First-principles data

When V15Mo (Cmmm) is calculated with r²SCAN, the V 3d contribution to N(E_F) in states per eV per V atom is 1.33 and the Mo 4d contribution to N(E_F) in states per eV per Mo atom is 0.44. When cesium hexabromobismuthate(III) (P4₂/m, no. 84) is calculated with r2SCAN+rVV10, the number of electrons in occupied 5p states per Cs atom is 6.0, the normalized first moment of the occupied Cs 5p projected density of states about the VBM is -6.77 eV, the number of electrons in occupied 6s states per Bi atom is 2.0, the normalized first moment of the occupied Bi 6s projected density of states about the VBM is -9.10 eV, the number of electrons in occupied 6p states per Bi atom is 2.0 and the number of electrons in occupied 4p states per Br atom is 5.6. We ran r²SCAN on SrNiPdSn2 (I-4m2) and found that its volumetric mass density is 7.14 g/cm3. We ran r2SCAN+U on FeO₆TeYb (P3̄1c, no. 163) and found that its unsigned on-site spin magnetic moment (Yb, w/ SOC) is 0.83 μ_B, its unsigned on-site spin magnetic moment (Fe, w/ SOC) is 4.01 μ_B and its total spin magnetization with SOC is 4.09 μB per formula unit.